Simulation summary

DFT (r2SCAN) gives Sr₄BeAl₇O₃(BO₃)₈F (R3, No. 146) a formation enthalpy of -3.06 eV/atom.
Experimentally, LaP (Fm-3m) has a formation enthalpy of -1.57 eV/atom (NaCl type). hybrid DFT (HSE06) predicts that rocksalt LaP has a formation enthalpy of -1.79 eV/atom.
DFT (r2SCAN) gives Sr₃AuSi₅ (P-62m, No. 189) a formation enthalpy of -0.58 eV/atom.
DFT (r2SCAN) gives Hf₂PbC MAX phase a formation enthalpy of -0.73 eV/atom.
DFT (r2SCAN) predicts that ordered CuGa₀.₅Al₀.₅Se₂ (I-4, No. 82) has a formation enthalpy of -0.66 eV/atom.
DFT (PBEsol) predicts that 211 MAX phase Hf₂AlC has a formation enthalpy of -0.73 eV/atom.
DFT (PBEsol) gives Sc₂TiNbCN₃ (P6₃mc, No. 186) a formation enthalpy of -1.61 eV/atom.
r2SCAN+rVV10 gives Tl₂PdAs₄Se₆S₂ (P-1, No. 2) a formation enthalpy of -0.24 eV/atom.
DFT (r2SCAN) gives Sr3DyMn2O8 (Amm2) a formation enthalpy of -2.91 eV/atom.
r2SCAN+rVV10 predicts that InTe2 (P-3m1) has a formation enthalpy of -0.24 eV/atom.
DFT (r2SCAN) gives ScFe₃Co₄ (Im-3m, No. 229) a formation enthalpy of -0.19 eV/atom.
DFT (r2SCAN) predicts that Tl12Ti5O16 (I23) has a formation enthalpy of -1.78 eV/atom.
DFT (r2SCAN) gives ZrSiO (P4/nmm, No. 129) a formation enthalpy of -1.94 eV/atom.
DFT (r2SCAN) gives HgAl2Sb2Te (Imm2) a formation enthalpy of -0.26 eV/atom.
r2SCAN+U gives YCuO₂ (P2/c, No. 13) a formation enthalpy of -2.66 eV/atom.
DFT (r2SCAN) predicts that CH₂O₂F₂ (C2/c, No. 15) has a formation enthalpy of -1.41 eV/atom.
hybrid DFT (HSE06) predicts that ordered CsHg₀.₅Zn₀.₅P (C2/m, No. 12) has a formation enthalpy of -0.35 eV/atom.
DFT (r2SCAN) gives BaBiCuSe₃ (Pnma, No. 62) a formation enthalpy of -1.03 eV/atom.
DFT (LDA) gives Sc₃NiC₄ (Immm, No. 71) a formation enthalpy of -0.56 eV/atom.
DFT (r2SCAN) gives NiGeSe (P2₁3, No. 198) a formation enthalpy of -0.29 eV/atom.
r2SCAN+rVV10 gives ordered Cs₂NaYOF₅ (Fmmm, No. 69) a formation enthalpy of -3.32 eV/atom.
hybrid DFT (HSE06) gives Cs₄NbInP₄ (I222, No. 23) a formation enthalpy of -0.56 eV/atom.
r2SCAN+U predicts that Cu₂BeO₄ (I4₁/amd, No. 141) has a formation enthalpy of -1.14 eV/atom.
DFT (r2SCAN) predicts that Ti₄Re₄H (P4/mmm, No. 123) has a formation enthalpy of -0.39 eV/atom.